Calculated properties

## (111) L12 VCo3 surface, 4.0 Å thick film
r2SCAN meta-GGA results
remark: doubtful
magnetization M: 0.5 Bohr magnetons per atom